Computed values

[r2SCAN] δ-WN (space group P-6m2): computed energy gap = 0.0 eV
[r²SCAN-L] LuSi2 (space group I41/amd): computed energy gap = 0.0 eV
[r2SCAN] Co₃P₂O₈ (space group No. 2): ΘD (elastic) = 445.8 K
[HSE06+D3(BJ)] C₁₀H₄Br₂N₄S₄ (space group No. 14), at 2 GPa: computed energy gap = 1.9 eV
[r2SCAN] MnCr₂SnO₆ (space group No. 146) (remark: doubtful): mh* (harmonic average over directions) = 3.649 m_e
[r2SCAN] W4C3 (space group R-3m), on the lattice of V4C3: K0 = 654 GPa
[LDA] WCo₃Si₅ (space group No. 119): ΔEf = -0.5 eV atom⁻¹
[MACE-MPA-0 (machine-learned potential)] Co₄Cu₅ (space group No. 139): polycrystalline shear modulus in the Voigt-Reuss-Hill approximation = 66.84 GPa, VRH-averaged elastic modulus E = 175.1 GPa, C11 = 263.5 GPa, C12 = 69.14 GPa, C13 = 127.9 GPa, C33 = 202.1 GPa
[PBEsol] MgAu2F8 (space group I422): median of the energy distribution of optical transitions = 6.626 eV, mh* (harmonic average over directions) = 2.004 m_e
[r2SCAN] Mg₈TiSi₃S₁₆ (space group No. 6): volume per atom = 20 Å³/atom
[PBEsol] LuIrAl (space group No. 189): mass density = 12.15 g/cm^3, mean nearest-neighbour (NN) spacing = 2.690 Å, a = 6.906 Å, c = 3.912 Å, mean bond length between the Lu site and its 15 nearest neighbours = 3.166 Å
[PBEsol] NiAg₂CuIn₂ (space group No. 156), -1.5% biaxial strain in the (0001) plane: computed energy gap = 0.0 eV